When NaCa2InCl6 (R3) is calculated with r2SCAN, the mass per unit volume is 2.522 g/cm³, the mean nearest-neighbour distance is 2.771 Å, the lattice parameter a is 7.255 Å, the length of lattice vector c is 18.66 Å and the average of the 6 shortest interatomic distances from the Na site is 2.887 Å.
When monoclinic GaYN2 (No. 10) is calculated with r2SCAN, the mass per unit volume is 6.357 g/cm³, the mean nearest-neighbour distance is 2.201 Å, the lattice parameter a is 5.629 Å, the lattice constant b is 3.251 Å, the length of lattice vector c is 7.995 Å and the lattice angle β of the conventional cell is 91.71 °.
We ran r2SCAN on HfTiAsP (P63mc) and found that its mass per unit volume is 7.880 g/cm³, its mean nearest-neighbour distance is 2.531 Å, its lattice parameter a is 3.641 Å, its length of lattice vector c is 12.19 Å and its average of the 6 shortest interatomic distances from the Ti site is 2.557 Å.
We ran r2SCAN on rhombohedral SnSc2Te (No. 160) and found that its mass per unit volume is 5.326 g/cm³, its mean nearest-neighbour distance is 2.921 Å, its lattice parameter a is 4.143 Å, its length of lattice vector c is 21.16 Å and its average of the 6 shortest interatomic distances from the Sn site is 2.894 Å.
We ran HSE06 on rhombohedral InNa2CsCl6 (No. 146) and found that its mass per unit volume is 2.838 g/cm³, its mean nearest-neighbour distance is 2.673 Å, its lattice parameter a is 7.202 Å, its length of lattice vector c is 19.79 Å and its average of the 6 shortest interatomic distances from the Na site is 2.881 Å.
When monoclinic Hf2Y2O7 (No. 12) is calculated with HSE06, the mass per unit volume is 6.075 g/cm³, the mean nearest-neighbour distance is 2.006 Å, the lattice parameter a is 6.830 Å, the lattice constant b is 9.511 Å, the length of lattice vector c is 5.529 Å and the lattice angle β of the conventional cell is 100.1 °.
When hexagonal MoSnS2Se2 (No. 187) is calculated with r²SCAN+rVV10, the mass per unit volume is 5.614 g/cm³, the mean nearest-neighbour distance is 2.564 Å, the lattice parameter a is 3.448 Å, the length of lattice vector c is 12.55 Å and the average of the 6 shortest interatomic distances from the Sn site is 2.566 Å.
When monoclinic AlBi2Ca2BO8 (No. 8) is calculated with r2SCAN, the mass per unit volume is 5.601 g/cm³, the mean nearest-neighbour distance is 1.779 Å, the lattice parameter a is 10.18 Å, the lattice constant b is 5.284 Å, the length of lattice vector c is 8.033 Å and the lattice angle β of the conventional cell is 114.4 °.